DFT results

BaLa2N2O in Cm by DFT (r2SCAN) => total magnetic moment per atom 0.00 μ_B/atom
Cl6PaRb in F-43m by DFT (r2SCAN) => total magnetic moment per atom 0.00 μ_B/atom